First-principles data

crystal  symmetry  method  remark  ΔE$_f$ [eV/atom]
HfZrN2  P-6m2  DFT (r2SCAN)  -  -1.96
Ba$_3$Sc$_2$ZrO$_9$  #164  r²SCAN+D3(BJ)-ATM  -  -3.27
HfIr$_2$Zn  #225  PET-OMat-S (machine-learned potential)  -  -0.73
Sc$_2$SbTe  #166  DFT (LDA)  doubtful: it includes the strain energy of another functional's geometry  -1.17
LiCdI$_3$  #12  r²SCAN+D3(BJ)  -  -1.17
Mo$_4$S$_6$TeSe  #1  PET-OMat-S+D3(BJ) (machine-learned potential)  -  -0.88
Rh$_6$CoPt$_2$  #12  r²SCAN+rVV10  doubtful: it includes the strain energy of another functional's geometry  -0.02
MgY$_3$Ir$_2$  #123  PET-MAD-S 1.6 (machine-learned potential)  -  -0.68
AgCuGa$_4$  #123  MACE-MPA-0 (machine-learned potential)  -  -0.05
Sb$_2$SeTe$_2$  #10  SG4  doubtful: it includes the strain energy of another functional's geometry  -0.15
SrCaHgAs$_2$  #36  MACE-MPA-0 (machine-learned potential)  -  -0.88
Ca$_4$SnP  #123  DFT (LDA)  doubtful: it includes the strain energy of another functional's geometry  -0.78
Hg2Al5In3Sb8Te2  Pm  DFT (PBEsol)  -  -0.10
K$_3$In$_2$Br$_5$  #139  OFR2  doubtful: it includes the strain energy of another functional's geometry  -1.47
2H delafossite YCuO$_2$  -  hybrid DFT (HSE06)  -  -2.54
Zn$_2$GeSi$_2$O$_8$  #12  MS0  doubtful: it includes the strain energy of another functional's geometry  -2.09
LaY$_2$In$_3$  #123  DFT (r2SCAN)  -  -0.64
TaNb$_3$S$_8$  #160  r²SCAN+rVV10  doubtful: it includes the strain energy of another functional's geometry  -1.25
Mg3PtAu2  P4/mmm  PET-OMAD-S (machine-learned potential)  -  -0.65
CoPd$_5$HfGe$_4$  #38  hybrid DFT (HSE06)  -  -0.55
Mg$_4$Ce$_2$PtCu  #38  PET-OMat-S (machine-learned potential)  -  -0.35
Mn$_2$CuCoSe$_4$  #111  DFT (PBEsol)  doubtful  -0.27
LaAuInGa$_2$  #44  DFT (PBEsol)  -  -0.63
Ba3Be3AsP2H3  R3  DFT (PBEsol)  -  -0.72